DFT results

formula	symmetry	system	theory	remark	result
α-quartz SiO2	P3221	interstitial H, net spin 0 μB at charge +1 and 1 μB at charge 0	HSE	one charge is never the lowest (negative U); from an extrapolated curve; such values missed their lab check	relaxation energy (charge 0, from the geometry of charge +1) 4.15 eV
amorphous InGaZnO4 (a-InGaZnO4)	-	O atom (bonded to 2 In, 1 Ga and 1 Zn; 2.95 Å from the defect) at an O vacancy holding one H (charge -1; as H on metal; the missing O was bonded to 3 In and 1 Ga; nearest metals In at 2.1 Å, In at 2.3 Å, Ga at 2.4 Å, In at 2.6 Å and Ga at 3.7 Å)	r²SCAN	not checked against measurements; a learned potential made the glass; metals trap two of the electrons, and in HSE06 such forms are almost never as stable as charge +1; without the cell's charged background, about 0.2 eV higher per unit of positive charge; with the core hole its sign may differ	initial-state O 1s binding-energy shift (relative to its element's mean in the defect-free film) -0.41 eV; initial-state O 1s binding-energy shift (relative to the same atom without the defect) 0.08 eV
clean ruthenium (0001) surface	-	dichlorobis(cyclopentadienyl)hafnium adsorbed on a full inhibitor layer of acetic acid (bound by AcOH → C2H3O2* + ½ H2; 7.6 per nm²), 1.57 nm² supercell	transition-state theory on optB88-vdW//r²SCAN+rVV10	not checked against measurements; with estimated vibrations	log10 of the rate constant of molecular desorption in s⁻¹ (150 °C) 11.8; log10 of the rate constant of molecular desorption in s⁻¹ (250 °C) 13.0
hafnium(IV) oxide	-	recoiling O atom, monoclinic baddeleyite structure, axes a < b < c, β = 99°, bonded to 3 Hf, 192-atom cell at 0 K, kicked along [-1 -0.35 0.36], 68° from pointing at a bonded neighbour, on a line that passes 0.8 Å from the Hf atom 3.5 Å ahead	r²SCAN molecular dynamics	not checked against measurements	energy stored in the relaxed damage (after a recoil of 35.7 eV) 5.06 eV
Si(111), with one H on each top Si atom	-	etch step (*Si)3SiH + H2(g) → (*Si)2SiH2 + *SiH (H2 breaking the Si-Si back bond), 1.15 nm² cell	r²SCAN+rVV10	-	length of the new Si-H bond in the product (shorter of two) 1.48 Å; length of the new Si-H bond in the product (longer of two) 1.49 Å
Ir	Fm-3m	free-standing 0.57 nm diameter [111] nanowire, 12 atoms per repeat	PBEsol on rescaled r²SCAN geometries	functionals differ widely on its moments	density of states at the Fermi level 1.36 states/(eV atom)